DFT results

1. amorphous InGaZnO4 (cooled at 3 K/ps), O atom (bonded to 3 In and 1 Ga; 3.22 Å from the defect) at interstitial H (charge +1; as a hydroxyl; nearest metals Zn at 2.4 Å, Zn at 2.5 Å, In at 2.6 Å, In at 2.8 Å and Ga at 3.3 Å): HSE06 on r²SCAN geometries (remark: such values missed their lab check; a learned potential made the glass) ¹⁷O quadrupole coupling C_Q (eQV_zz/h) 2.33 MHz